DFT results

r2SCAN run on hexagonal B2BaLaPd8 (space group P6/mmm, #191) finished: shear modulus = 50.0 GPa, modulus of elasticity = 132 GPa, Poisson's ratio (μ) = 0.32, mass per unit volume = 9.38 g/cm^3, bulk modulus −V(∂P/∂V) = 125 GPa, universal anisotropic index = 0.24
r2SCAN run on rhombohedral Pt2Zn15Zr2 (space group R-3m, #166) finished: ε″ (interband, 0.5 eV) = 113, ε″ (interband, 0.75 eV) = 71, ε″ (interband, 1 eV) = 46, ε″ (interband, 1.25 eV) = 30, ε″ (interband, 1.5 eV) = 25, ε″ (interband, 2 eV) = 16
r2SCAN run on tetragonal Rh2SbSr5 (space group I4/mcm, #140) finished: avg. Bader charge (Sr) = 1.19 e, avg. Bader charge (Rh) = -1.92 e, avg. Bader charge (Sb) = -2.13 e
r2SCAN+rVV10 run on monoclinic AuScSnTe3 (space group P21/m, #11) finished: electric field gradient (EFG) Vzz at scandium nuclei = 0.65 ×10²¹ V/m², electric field gradient asymmetry η at the scandium nucleus = 0.06, Sc NQCC (absolute value) = 3.46 MHz, Sc NQR frequency ν_NQR (highest line) = 0.740 MHz, electric field gradient (EFG) Vzz at tin nuclei = 4.90 ×10²¹ V/m², electric field gradient asymmetry η at the tin nucleus = 0.44
r2SCAN run on cubic Cu3Ni (space group Pm-3m, #221) finished: electric field gradient (EFG) Vzz at nickel nuclei = 0.00 ×10²¹ V/m², electric field gradient (EFG) Vzz at copper nuclei = 1.54 ×10²¹ V/m², electric field gradient asymmetry η at the copper nucleus = 0.00, Cu NQCC (absolute value) = 8.21 MHz, Cu NQR frequency ν_NQR (highest line) = 4.11 MHz
HSE06 run on trigonal ordered K1.5Li0.5SeO3 (space group P-3m1, #164) finished: calculated band-gap energy = 5.5 eV
r2SCAN run on monoclinic GePt3Si2 (space group P21/m, #11) finished: electric field gradient (EFG) Vzz at germanium nuclei = -10.9 ×10²¹ V/m², electric field gradient asymmetry η at the germanium nucleus = 0.31, Ge NQCC (absolute value) = 51.7 MHz, Ge NQR frequency ν_NQR (highest line) = 8.54 MHz
r2SCAN run on orthorhombic C2GdNi (space group Amm2, #38) finished: largest magnetic moment from the spin density integrated over an atomic sphere = 6.99 Bohr magnetons